Calculated properties

added fluorine atom in amorphous Ta₃₆Si₁₄N₅₀, in one cell, at the highest saddle of the easiest endless path, with nearby atoms Si 2.05, Ta 2.23, Ta 2.23, N 2.27, Ta 2.57 Å away, without zero-point energy; r²SCAN (remark: not checked against measurements; a cell of the glass isn't fully settled; for H in metallic glasses such barriers are mostly above the measured ones; a learned potential made the glass); Ea for permeation from F₂(g) per atom: -1.26 eV; energy barrier to diffusion E_diff: 2.60 eV
Ca-doped polar orthorhombic ZrO₂ (Pca2₁) with Ca on 3.12% of cation sites and charge-compensating vacancies on 1.56% of O sites, (111) layer under equibiaxial strain of +1%, one Zr₃₁CaO₆₃ special quasi-random cell, domain-wall-free polarization reversal through the tetragonal phase; LDA (remark: the same calculation in r2SCAN+rVV10 missed its lab check; real films switch at far lower fields); intrinsic switching field from the maximum slope of the energy path, forward: 6.6 MV/cm; intrinsic coercive field from the maximum slope of the switching path, backward: 6.3 MV/cm
gaseous Ta2(OiPr)8(OMe)2 in the saturated vapor over solid Ta2(OiPr)8(OMe)2, molecular crystal, space group P-1, 1 formula unit per primitive cell; r2SCAN+rVV10//rev-vdW-DF2 (remark: the same calculation in rev-vdW-DF2 missed its lab check on differences between like compounds; melting and decomposition are ignored; a very soft mode may overstate the entropy and pressure); equilibrium mole fraction at the temperature corresponding to a vapor pressure of 1 mmHg: 0.099
Al(OEt)3 adsorbed on hydroxylated α-Al2O3(0001), with 15.3 bridging OH per nm², molecularly adsorbed at 0.73 per nm²; ωB97M-V//r2SCAN+rVV10 (remark: not checked against measurements; counts from the monomer, though the vapour can be largely dimers); electronic adsorption energy ΔE_ads, exothermic negative: -2.92 eV
a Si dangling bond (backed by two Ge and one Si) with As in place of the Si near the interface of HfO2/SiO2 on Si0.75Ge0.25(001) strained to Si, 0.6 Å into the Si0.75Ge0.25 from interface 4, the lower (001) face of Si0.75Ge0.25 against SiO2; HSE06 (remark: one site in one model; not checked against measurements); passivation reaction energy (negative if exothermic) exchanging atoms with grey As and Si (Fermi level at mid-gap of Si0.75Ge0.25): -1.52 eV
Ag(111) at a terrace loading of 3.5 Cl/nm², etch step *AgCl + *Cl → AgCl2(g) (the Ag is an adatom, and takes Cl from the terrace), simulation cell with a 1.15 nm² cross-section parallel to the surface; r2SCAN+rVV10 (remark: not checked against measurements); E_act: 0.02 eV
wurtzite Al₀.₆₇Sc₀.₃₃N(0001) film sandwiched between two Pt(111) electrodes under short-circuit boundary conditions, 8 cation planes thick, ordered alloy with zigzag chains of the rarer cation, fcc Pt strained to fit the film, abrupt single-domain model, with Al in place of all the outermost cations at its top interface, polarized away from the top interface; LDA on r2SCAN+rVV10 geometries (remark: the same calculation in HSE06 missed its lab check); n-type SBH (polarization away from the interface): 1.60 eV; electron barrier height for polarization directed toward the interface: 1.79 eV; φBp at the interface where P points from the electrode into the film: 1.18 eV; depth of the valence-band maximum below the electrode Fermi level (P toward the interface): 0.98 eV
SiH₂Cl₂ on Si-precovered (8.8 nm⁻²), Si-terminated C54-TiSi₂(111), 1.36 nm² of surface per periodic cell; rev-vdW-DF2; Cl–Si bond length in the adsorbate: 2.06 angstrom; Si–H bond length in the adsorbate: 1.48 angstrom
Fe(C₅H₅)₂(cr), molecular crystal, SG P21/c, 2 f.u./primitive cell; rev-vdW-DF2; density: 1.643 g/cc; unit-cell length along the unique axis: 7.984 angstrom; frequency of the lowest optical mode at the Γ point: 41 cm-1
4H-SiC, vanadium substitutional on Si, Si(k) site, total magnetization 1 μ_B (q = 0) and 2 μ_B (q = -1); DD-r2SCAN (remark: such values missed their lab check); vertical photoluminescence energy for electron capture at charge 0: 1.08 eV; vertical photoionisation energy for electron release from charge state -1: 1.85 eV; Eem^vert (h⁺ capture, initial q = -1): 1.65 eV; vertical photoionization energy for hole emission from charge state 0: 2.42 eV
gas-phase reaction Al(CH3CH(CH2)CH3)2(Me-amd) → Al(CH3CH(CH2)CH3)(Me-amd) + CH3CH(CH2)CH3, Me-amd: N,N'-dimethylacetamidinate; CCSD(T)//PBE0-D3(BJ) (remark: not checked against measurements); molar enthalpy of reaction at 298 K: 340.0 kJ mol⁻¹
reaction Ru(CH3NC(CH2)NCH3)(Me-amd)* → Ru(Me-amd)* + CH3NC(CH2)NCH3* on Ru(10-11), Me-amd: N,N'-dimethylacetamidinate; harmonic transition-state theory on r2SCAN+rVV10//rev-vdW-DF2 (remark: the same calculation in rev-vdW-DF2 missed its lab check on barriers; no saddle was found on the path); decadic logarithm of the forward rate coefficient in s⁻¹ at 200 °C: -4.4; decadic logarithm of the forward rate coefficient in s⁻¹ at 300 °C: -1.0; decadic logarithm of the forward rate coefficient in s⁻¹ at 400 °C: 1.4; log10 of the reverse rate constant in s⁻¹ at 300 °C, per site at unit coverages: 0.3
amorphous SiOCN network in which 11% of the atoms are hydrogen (simulation cell Si₄₀O₄₀N₁₈C₁₀H₁₄), one Cl2 molecule, bottleneck ring of one model cell (8 Si, 1 C, 2 N, 5 O), center-to-nearest-atom distance 2.14 Å in the undisturbed glass, minimum contact distance 2.41 Å (Cl···H); r2SCAN+rVV10 (remark: the glass is a bond-switching model; for the intact gas, which may also react with the glass); hop length: 4.2 angstrom; max net atomic shift over the hop (glass atoms only): 0.2 angstrom; single-hop migration barrier from the shallower site (coarser settings): 0.40 eV; activation energy for that single hop out of the deeper well (coarser computational settings): 0.93 eV
initially bare wurtzite ZnO(10-10), after replacing 6.0 O per nm² by 2 F each, reaction O(surface) + F2(g) → 2 F(surface) + 1/2 O2(g), 1.34 nm² cell; rev-vdW-DF2//r2SCAN+rVV10 (remark: not checked against measurements); cumulative average reaction energy up to this coverage, starting from zero: -4.50 eV
amorphous InGaZnO4 of low density (5.24 g/cm³), O atom (neighbours Ga at 1.89 Å (which has 4 O), Ga at 2.00 Å (3 O), In at 2.16 Å (5 O); 2.86 Å from the defect) at an O vacancy (charge 0; the missing O was bonded to 1 Ga and 2 Zn; nearest metals Ga at 1.4 Å, Zn at 1.6 Å, Zn at 2.4 Å, Zn at 3.2 Å and In at 3.5 Å); LAK on r2SCAN geometries (remark: such values missed their lab check; a learned potential made the glass; the sign means little, as η is near 1); oxygen-17 quadrupolar coupling C_Q: 5.73 MHz; ηQ: 0.93
aqueous-phase deprotonation step [Hf(C₂O₄)(OH)₂(H₂O)₃] → [Hf(C₂O₄)(OH)₃(H₂O)]⁻ + H₂O + H⁺, ligand, in any protonation state: oxalate; DLPNO-CCSD(T)/CBS//B3LYP-D4 plus ωB97M-V/SMD solvation with no outer waters and a literature proton hydration energy (remark: the same calculation in ωB97M-V/SMD missed its lab check; the method's mean absolute error on like measurements is 4.4 log units); pKa value at 25 °C: 2.4